Simulation summary

TaNb3Ga2C2 [P3m1, No. 156] | r2SCAN, with independent particles | Im(ñ) of the film at 193 nm: 2.44 | Re(ñ) of the film at 193 nm: 2.11 | thickness for OD 3 at 193 nm: 43 nm
CsGdSiS4 [P212121, No. 19] | r2SCAN with the gap of HSE06, with independent particles | Im(ñ) of the film at 193 nm: 1.01 | Re(ñ) of the film at 193 nm: 2.67
Nd6IrO12 [R-3, No. 148] | r2SCAN with the gap of HSE06, with independent particles | Im(ñ) of the film at 193 nm: 0.58 | Re(ñ) of the film at 193 nm: 2.60
wurtzite-derived Zn3MoN4 | r2SCAN with the gap of HSE06, with independent particles | Im(ñ) of the film at 193 nm: 1.76 | Re(ñ) of the film at 193 nm: 2.66
ZnGeBiAs [I212121, No. 24] | r2SCAN+rVV10, with independent particles | Im(ñ) of the film at 193 nm: 2.29 | Re(ñ) of the film at 193 nm: 1.05
Dy3Ga4 [Immm] | r2SCAN, with independent particles | Im(ñ) of the film at 193 nm: 2.46 | Re(ñ) of the film at 193 nm: 1.42 | thickness for OD 3 at 193 nm: 44 nm
Cu3W2O9 [Pnma, No. 62] | r2SCAN+U with the gap of HSE06, with independent particles | Im(ñ) of the film at 193 nm: 0.38 | Re(ñ) of the film at 193 nm: 2.44
YCu2Sn2 [P4/nmm] | r2SCAN, with independent particles | Im(ñ) of the film at 193 nm: 2.20 | Re(ñ) of the film at 193 nm: 1.11
Mg2B [P-3m1, No. 164] | r2SCAN, with independent particles | Im(ñ) of the film at 193 nm: 1.23 | Re(ñ) of the film at 193 nm: 1.49 | thickness for OD 3 at 193 nm: 88 nm
BaSn(BO3)2 [R-3] | r2SCAN with the gap of HSE06, with independent particles | Im(ñ) of the film at 193 nm: 0.07 | Re(ñ) of the film at 193 nm: 2.06
VWMnCo9 [R3m, No. 160] | r2SCAN, with independent particles | Im(ñ) of the film at 193 nm: 2.07 | Re(ñ) of the film at 193 nm: 0.99 | thickness for OD 3 at 193 nm: 55 nm
Y2Pd3Sn5 [Cmc21, No. 36] | r2SCAN, with independent particles | Im(ñ) of the film at 193 nm: 2.15 | Re(ñ) of the film at 193 nm: 1.30
Ga4GeTe3 [Pm-3m, No. 221] | r2SCAN+rVV10, with independent particles | Im(ñ) of the film at 193 nm: 2.20 | Re(ñ) of the film at 193 nm: 1.15
Fe7Co [R-3m] | r2SCAN, with independent particles | Im(ñ) of the film at 193 nm: 1.61 | Re(ñ) of the film at 193 nm: 0.82
Sr5Bi2O2 [P4/mmm, No. 123] | r2SCAN with the gap of HSE06, with independent particles | Im(ñ) of the film at 193 nm: 1.46 | Re(ñ) of the film at 193 nm: 1.25
KPd2As2 [I4/mmm, No. 139] | r2SCAN+rVV10, with independent particles | Im(ñ) of the film at 193 nm: 1.66 | Re(ñ) of the film at 193 nm: 1.67 | thickness for OD 3 at 193 nm: 65 nm